Calculated properties

Task: estimate the r²SCAN+rVV10 result for HfCl4 adsorbed on (101) face of α-cristobalite (SiO2) bearing 4.9 NH2 groups per square nanometer (in-plane cell area 1.63 nm²) (remark: the slab has a lower form; the surface is metastable, as it has a lower form).
Answer: shortest hafnium–nitrogen distance, from the molecule to the surface 2.34 Å, shortest hafnium–oxygen distance, from the molecule to the surface 2.57 Å, shortest chlorine–hydrogen distance, from the molecule to the surface 2.59 Å, adsorption-induced elongation of the molecule's longest-stretched Hf-Cl bond 4 % and Bader charge of the adsorbate -0.12 e